1. Al6P4AsSb (Cm), neutral P-on-Al antisite (site 2 of 6), 36-atom cell, from the pure elements: DFT-PBEsol formation energy E_f 2.69 eV
2. GeSiCSn (#160), neutral tin on the silicon site, 28-atom cell, chemical potentials of the pure elements: DFT-PBEsol formation energy E_f 1.30 eV
3. Te11Se (P1), neutral O interstitial, 36-atom cell, Te-rich: MACE-MPA-0 (machine-learned potential) (remark: doubtful: it relaxed to a cell whose proportions differ from the given one's by over 8%) formation energy E_f -0.76 eV
4. SnGe5N8 (#6), neutral germanium-site vacancy (site 1 of 5), 28-atom cell, chemical potentials of the pure elements: DFT-r2SCAN (remark: doubtful: it includes the strain energy of another functional's geometry) formation energy E_f 9.16 eV
5. SnGe3 (R3m), neutral Ge interstitial, 28-atom cell, Ge-rich: DFT-PBEsol formation energy E_f 2.50 eV
6. In3NPAs (#156), neutral arsenic on the phosphorus site (site 1 of 2), 36-atom cell, chemical potentials of the pure elements: DFT-PBE (remark: doubtful) formation energy E_f 0.14 eV
7. Cu2ZnSnSe4 (#121), neutral copper-site vacancy, 32-atom cell, chemical potentials of the pure elements: MACE-MPA-0 (machine-learned potential) formation energy E_f 0.39 eV
8. TaSiC2 (#156), neutral tantalum on the silicon site (site 1 of 3), 36-atom cell, chemical potentials of the pure elements: DFT (LDA) (remark: doubtful: it includes the strain energy of another functional's geometry) formation energy E_f -0.08 eV
9. AlSb (#119), neutral antimony-site vacancy, (001) biaxial strain ε = +1.6%, 54-atom cell, Al-rich limit: DFT-PBE (remark: doubtful: it includes the strain energy of another functional's geometry) formation energy E_f 2.95 eV
10. In2AsSb (P-4m2), neutral Sb vacancy, 32-atom cell, from the pure elements: SCAN (remark: doubtful: it includes the strain energy of another functional's geometry) formation energy E_f 2.21 eV
11. In2Al3As5 (#8), neutral arsenic on the aluminum site (site 3 of 3), 30-atom cell, chemical potentials of the pure elements: DFT-PBEsol (remark: doubtful) formation energy E_f 2.05 eV
12. antifluorite Mg2Si, neutral magnesium-site vacancy, silicon-rich, 24 atoms/cell: MACE-MPA-0 (machine-learned potential) formation energy E_f 1.12 eV
13. Ga2AlAs3 (P1), neutral Ga-on-Al antisite (site 1 of 2), 24-atom cell, from the pure elements: DFT (LDA) (remark: doubtful: it includes the strain energy of another functional's geometry) formation energy E_f 0.34 eV
14. stishovite (SiO2), neutral oxygen-site vacancy, silicon-rich, 24 atoms/cell: DFT-PBEsol formation energy E_f 2.33 eV
15. In3GaP2As2 (Pm), neutral In-on-Ga antisite, 32-atom cell, from the pure elements: DFT-PBEsol formation energy E_f 0.06 eV
16. Al2B3N5 (#8), neutral nitrogen-site vacancy (site 5 of 5), 30-atom cell, chemical potentials of the pure elements: PET-OMat-S (machine-learned potential) formation energy E_f 6.20 eV
17. RhCoAl2 (#123), neutral aluminum on the rhodium site, 32-atom cell, chemical potentials of the pure elements: DFT-PBEsol formation energy E_f 2.49 eV
18. sillimanite (Al2SiO5) (Pnma), neutral Si vacancy, 32-atom cell, from the pure elements: PET-OMat-S (machine-learned potential) formation energy E_f 14.60 eV
19. SnGe9Si2 (#156), neutral tin on the silicon site (site 1 of 2), 36-atom cell, chemical potentials of the pure elements: PET-MAD-S 1.6 (machine-learned potential) formation energy E_f 0.04 eV
20. half-Heusler YNiSb, neutral nickel on the antimony site, 24-atom cell, chemical potentials of the pure elements: PET-OMat-S (machine-learned potential) formation energy E_f 3.52 eV
21. Nb3S4 (P63/m), neutral S vacancy (6-fold site), 28-atom cell, Nb-rich: DFT (LDA) (remark: doubtful: it includes the strain energy of another functional's geometry) formation energy E_f 1.63 eV
22. Cd4ZnTe5 (Cm), neutral Cd vacancy (site 4 of 4), 30-atom cell, from the pure elements: DFT-PBEsol formation energy E_f 2.32 eV
23. SnSi3O8 (Cmmm), neutral Si vacancy (site 2 of 2), 24-atom cell, from the pure elements: rSCAN (remark: doubtful: it includes the strain energy of another functional's geometry) formation energy E_f 14.39 eV
24. TiTaMo2Si8 (#21), neutral molybdenum-site vacancy, 24-atom cell, chemical potentials of the pure elements: DFT-r2SCAN formation energy E_f 3.06 eV
25. MoN (#159), neutral oxygen interstitial, nitrogen-rich, 48 atoms/cell: DFT (LDA) formation energy E_f 3.17 eV
26. Cs4LiFeBr8 (P4/mmm), neutral Cs vacancy, 28-atom cell, from the pure elements: DFT-PBEsol formation energy E_f 4.26 eV
27. In2GaAs2Sb (#156), neutral indium-site vacancy (next to 3 As and 1 Sb), 24-atom cell, chemical potentials of the pure elements: RPBE formation energy E_f 2.70 eV
28. hexagonal LiO (P63/mmc), neutral Li interstitial, 32-atom cell, O-rich: MACE-MPA-0 (machine-learned potential) formation energy E_f 2.23 eV
29. Fe6PtNi (#225), neutral iron on the platinum site, 32-atom cell, chemical potentials of the pure elements: DFT-PBE formation energy E_f 0.88 eV
30. Ge3Si3N8 (#174), neutral silicon on the germanium site, 28-atom cell, chemical potentials of the pure elements: RPBE (remark: doubtful: it includes the strain energy of another functional's geometry) formation energy E_f -2.69 eV
31. ZnAl2Se4 (I-4), neutral Zn vacancy, 35-atom cell, from the pure elements: DFT-PBE formation energy E_f 3.29 eV
32. Hf2SSe2Te (#156), neutral sulfur on the hafnium site (next to 3 Se and 3 Te), 24-atom cell, chemical potentials of the pure elements: r2SCAN+D3(BJ) formation energy E_f 4.55 eV